Simulation summary

formula  space group  system  functional  remark  result
oxygen interstitial (O_i) in amorphous In-Ga oxide with In:Ga = 2:1  -  where, in charge state 0, a peroxide bond joins an O bound to Ga (2.07 Å) and In (2.31, 2.55 Å) with an O bound to In (2.14, 2.19 Å), EF at the conduction band bottom, referenced to half the energy of O2  r2SCAN  a learned potential made the glass; not checked against measurements, and a related check on crystals missed; a single hole may be bound too weakly; one site in one model  E_form, charge state -1 0.26 eV
free-standing wz-ZnO(0001) (bulk space group P6_3mc, thickness of 6 cation layers)  -  2×2 slab, positive and negative faces covered with OH⁻ and H⁺, respectively, at 4 per 36 Å² each  r2SCAN+rVV10  not checked against measurements; without spin, though a triplet is lower in r2SCAN+rVV10  mid-film polar off-centering as a proportion of bulk, measured along the bulk off-centering direction 106 %; mid-film cation–anion polar displacement (in-plane magnitude) 0.001 Å; mid-film polar displacement δz (cations relative to anions, z toward the positive face) 0.660 Å
Y-doped wurtzite AlN with Y on 8.33% of cation sites  -  (0001) thin film, +2% epitaxial strain, one Al44Y4N48 SQS supercell, lowest unconstrained path found for ferroelectric switching of 48 f.u.  r2SCAN  not checked against measurements  transition-state energy for polarization switching, relative to the initial polar state 62.2 meV per formula unit
w-AlN  -  titanium atom occupying an aluminum lattice site next to a gallium atom occupying an aluminum lattice site, charge 0, spin 1/2, about C1 symmetry, nucleus: Ga with 4 N at 1.93 to 1.96 Å, part of the defect, 3.19 Å from the atom with the most spin  HSE06  the sign means little, as η is near 1  ⁶⁹Ga nuclear quadrupole coupling eQV_zz/h 6.65 MHz; asymmetry parameter η 0.97
OH-terminated α-cristobalite SiO2(101) bearing 4.9 single Si–OH groups per square nanometer  -  C atom (in C13H17O4Zr; bonded to 3 C and Zr) of the adsorbed product of the step O-Zr(MeCp)2(OMe)* + O3 → O-Zr(MeCp)(OMe)(MeCpO3)* (earlier: Zr(MeCp)2Me(OMe) binds at O-H and loses Me as CH4), adsorbate coverage of 0.61 per nm²  HSE06 ΔSCF on r2SCAN+rVV10 geometries  not checked against measurements; the product may have lower forms  core-level C 1s binding-energy shift (relative to C bonded to 3 C and Zr in gaseous Zr(MeCp)2Me(OMe)) 0.93 eV
amorphous 2:1:2 indium-gallium-zinc oxide  -  nearest metal to an H on metal at an O vacancy holding one H (charge +1)  HSE06 ΔSCF on r2SCAN geometries  not checked against measurements; a learned potential made the glass; some sites include a lasting rearrangement of the glass  Ga 2p binding energy shift scatter (1σ, 9 sites where the selected atom is Ga) 0.13 eV; In 3d binding energy shift scatter (1σ, 4 sites where the selected atom is In) 0.21 eV; Zn 2p binding energy shift scatter (1σ, 8 sites where the selected atom is Zn) 0.26 eV
Ti2N  P42/mnm  P trapped at a vacancy of Ti, P next to 5 Ti and 1 N, host N displaced off the lattice sites, including the vacancy's formation, P taken from P2 gas, removed Ti referred to the pure element  r2SCAN+rVV10 on rescaled r2SCAN geometries  not checked against measurements  heat of solution without zero-point correction 2.04 eV; ZPE-corrected solution energy (ZPE from r2SCAN) 2.07 eV
reaction N2H4* → 2 NH2* on Ru(0001) precovered with 1.9 (MeCp) per nm²  -  A = 1.59 nm²  r2SCAN+rVV10//rev-vdW-DF2  the same calculation in rev-vdW-DF2 missed its lab check on clean surfaces' barriers  barrier height from the adsorbed reactant to the transition state 0.37 eV; reverse activation barrier from the separately adsorbed products 2.41 eV
C interstitial (C_i) near the interface, nitrided SiO2 on 4H-SiC polar faces  -  5.6 Å into the amorphous SiO2 from interface 2, the C face, (000-1), of 4H-SiC against nitrided SiO2, bonded to 2 O + 1 Si at charge +2, bonded to 1 O + 2 Si at charge -2  HSE06  one site in one model; includes a wider rearrangement of the stack; not converged with the cell's size; this method missed its lab check  +2/0 trap level above the valence band edge of 4H-SiC 1.00 eV; energy of the 4H-SiC CBM above the +2/0 transition level 2.13 eV; Fermi level above the amorphous SiO2 VBM at which charge states +2 and 0 have equal formation energy 3.32 eV; (+2/0) charge transition level below the CBM of amorphous SiO2 4.15 eV
a-Al2O3 with a surface fluorine concentration of 7.2 at./nm²  -  etch step HBr(g) → Br (on 1 Al) + H (on 1 O), with the surface's O-Al and O-Al parted (HBr splitting its H-Br bond, starting over Al and O), in-plane cell area of 1.11 nm²  r2SCAN+rVV10  not checked against measurements; one patch of a glass that a learned potential made; the surface is metastable, as it has a lower form  pre-reaction adsorption energy (negative = favorable) -0.64 eV
initially bare Al(110), then modified (added O: 8.9 per nm²)  -  recoil ejection of O from the surface, kick along the outward normal to the O atom, which has 2 O-Al bonds to the surface and is outermost, 0.90 nm² cell at 0 K, one trajectory after a recoil of 11.0 eV  r2SCAN molecular dynamics  -  magnetization integrated over the atomic spheres of the O at 4.78 fs 0.00 μ_B; magnetization integrated over the atomic spheres of the O at 10.17 fs 0.00 μ_B; magnetization integrated over the atomic spheres of the O at 15.67 fs 0.58 μ_B; magnetization integrated over the atomic spheres of the O at 23.82 fs 0.97 μ_B; magnetization integrated over the atomic spheres of the O at 33.53 fs 1.06 μ_B; magnetization integrated over the atomic spheres of the O at 45 fs 1.16 μ_B
Cu(111) slab, initially bare, with Br surface coverage of 18.2 atoms per square nanometre  -  removal of one surface atom as CuBr2(g), cell area 0.66 nm²  rev-vdW-DF2//r2SCAN+rVV10  not checked against measurements; a lower structure may exist; a rebuilt layer, which a real surface needn't reach; an upper bound  lowest removal energy found among the sites, with any ligands supplied by the surface 1.34 eV
SiH2Cl adsorbed at Co/Si-terminated CoSi(100) with 0.6 nm⁻² of pre-adsorbed iPr-dad  -  1.56 nm² cell, iPr-dad: 1,4-diisopropyl-1,4-diazabutadiene  rev-vdW-DF2  -  shortest interfacial Si–Co bond, adsorbate Si to surface Co 2.25 Å; shortest bond from adsorbate Si to surface Si 2.69 Å; shortest interfacial H–Co bond, adsorbate H to surface Co 1.56 Å; shortest interfacial Cl–Co bond, adsorbate Cl to surface Co 2.49 Å; maximum Si–H bond distance in the adsorbate 1.84 Å; internal Si-Cl bond length of the adsorbate 2.25 Å
reaction C2* → 2 C* on Al/Co-terminated CoAl(110) precovered with 3.3 I per nm²  -  A = 0.91 nm²  harmonic transition-state theory on r2SCAN+rVV10//rev-vdW-DF2  the same calculation in rev-vdW-DF2 missed its lab check on clean surfaces' barriers; the barrier may be too high, as the path starts above the reactants' lowest state; the saddle has no imaginary mode on a rigid slab; the surface itself rearranges; the slab's lower magnetic state isn't used  log10 of the forward rate coefficient in s⁻¹ at 200 °C -6.8; log10 of the forward rate coefficient in s⁻¹ at 300 °C -3.4; log10 of the forward rate coefficient in s⁻¹ at 400 °C -1.0; lg(k_rev/s⁻¹) at 300 °C, site-normalised, unit coverages -7.1
NbSi2  P6_222, #180  sodium atom occupying a niobium lattice site, element-rich limits at μi = μi(pure element) or where a vacancy formation energy reaches zero, other compounds neglected  r2SCAN  not checked against measurements  Na impurity formation energy in the Nb-rich limit, referenced to bulk Na 4.26 eV; Na impurity formation energy in the Si-rich limit, referenced to bulk Na 2.65 eV
GaSb-I  -  gold atom occupying a gallium lattice site  r2SCAN+rVV10  the spin is unsure  number of unpaired electrons in the -1 charge state 1; number of unpaired electrons in the -2 charge state 0.0; Au local moment for q = -1 (PAW sphere) 0.09 μ_B